First-principles data

According to HSE06 hybrid DFT, Rb2MnF5 (P4/mmm) has a calculated band-gap energy of 3.00 eV.
At the HSE06 hybrid DFT level, H₄Pb₂CuO₄I₂ (No. 99) shows a calculated band-gap energy of 2.62 eV.
According to HSE06 hybrid DFT, GeSi₅C₆ (No. 115) (in the SnSi₅C₆ lattice) has a calculated band-gap energy of 2.23 eV.
At the DFT-LDA level, CdMg₂Ge₄O₇ (No. 160) shows a calculated band-gap energy of 0.00 eV.
At the HSE06 hybrid DFT level, ZrIn₂Cl₆ (No. 162) (at 3 GPa) shows a calculated band-gap energy of 2.26 eV.
According to r2SCAN meta-GGA, Au₄YLa₃Ge₄ (No. 12) has a calculated band-gap energy of 0.00 eV.
According to rev-vdW-DF2, In₄Se₃S (No. 156) has a calculated band-gap energy of 0.25 eV.
According to GGA-PBEsol, PtCo₂Nb₃Si₃ (No. 156) has a calculated band-gap energy of 0.00 eV.
According to SCAN, RbCs₃Br₄ (No. 229) has a calculated band-gap energy of 4.92 eV.
According to r2SCAN meta-GGA, CaCdMo2O8 (I-4) (on the lattice of SrCaMo2O8) has a calculated band-gap energy of 3.01 eV.
According to HSE06 hybrid DFT, Bi₄Mg₂Sr₃ (No. 12) has a calculated band-gap energy of 0.00 eV.
At the HSEsol level, YbFeIn2 (Cmcm) shows a calculated band-gap energy of 0.00 eV.
According to r2SCAN+D3(BJ), C₂H₁₄F₄O₅TeZr (No. 2) has a calculated band-gap energy of 4.60 eV.
At the rSCAN level, GaAgMgTe₃ (No. 8) shows a calculated band-gap energy of 0.54 eV.
According to vdW-DF-cx, Ir₄Mg₂SrSi₄ (No. 121) (uniaxially strained by -1% along [100]) has a calculated band-gap energy of 0.00 eV.
According to HSE12s, GeSi7C2 (Imm2) (+1.5% shear strain between [010] and [001]) has a calculated band-gap energy of 0.00 eV.
According to HSE06 hybrid DFT, BeLi₂SiTe₄ (No. 1) has a calculated band-gap energy of 1.19 eV.
At the HSEsol level, AlIrZr (No. 189) shows a calculated band-gap energy of 0.00 eV.
According to GGA-PBEsol, Mn₃Ru₇ (No. 156) (in the Fe₇Mn₃ lattice) has a calculated band-gap energy of 0.00 eV.
According to DFT-LDA, Ta2Ru (P-3m1) has a calculated band-gap energy of 0.00 eV.
According to HSE12s, Ca₂BaNP (No. 123) (at 6 GPa) has a calculated band-gap energy of 0.41 eV.
At the r2SCAN meta-GGA level, cubic ZrFeF₆ shows a calculated band-gap energy of 0.00 eV.
According to WC, Zr4RhCo3 (P4/mmm) has a calculated band-gap energy of 0.00 eV.
According to PBE0, Pb₂Sn₂SSe₃ (No. 156) (at 4.5 GPa) has a calculated band-gap energy of 1.55 eV.
At the evGW0@r2SCAN level, TiAs₂O₆F₂ (No. 164) (in the TiP₂O₆F₂ lattice) shows a calculated band-gap energy of 5.75 eV.
At the PBEsol+DMFT level, Mn₂Li₁₄O₉ (No. 147) (+1% (0001) biaxial strain) shows a calculated band-gap energy of 4.61 eV.
At the SCAN0 level, Sn₂HgCdCu₄Te₈ (No. 38) (at 4 GPa) shows a calculated band-gap energy of 1.20 eV.
At the HISS level, WNiSe₄ (No. 13) (uniaxially strained by +1.5% along [100]) shows a calculated band-gap energy of 0.00 eV.
According to HSEsol, Rh₂TaMg (No. 225) has a calculated band-gap energy of 0.00 eV.
At the HSE06 hybrid DFT level, Y3Sc2GaN6 (Pmm2) (on the lattice of Y3Sc2InN6) shows a calculated band-gap energy of 1.42 eV.
At the DFT-LDA level, C₁₂H₈AgN₅O₃ (No. 5) (at 6 GPa) shows a calculated band-gap energy of 1.26 eV.
At the DFT-LDA level, monoclinic Ga2S3 (Cc) (+1.12% shear strain between [001] and [010]) shows a calculated band-gap energy of 1.73 eV. In experiments on unstrained Ga2S3 (Cc), the band gap is 2.8 eV.